Calculations on HfGe<sub>2</sub>TiO<sub>8</sub> (Cmm2, no. 35) with HSE yield a calculated band gap of 3.55 eV. With N12, we obtain for Cu<sub>2</sub>InGaTe<sub>4</sub> (I-42m, no. 121) (+1.5% biaxial strain in the (001) plane, other dimensions held) a lowest optical phonon at the zone centre (negative if imaginary) of 53.76 cm⁻¹.